Calculations on an isolated sheet of As4P3I3 (space group Cm) (4-layer) with PBE+D4 (remark: doubtful: the k-mesh, or the interpolation on it, may be too coarse) yield an electron work function of 5.2 eV. With r²SCAN, we obtain for γ-TiAl(110) surface (10.0-Å-thick slab) an electron work function of 4.1 eV.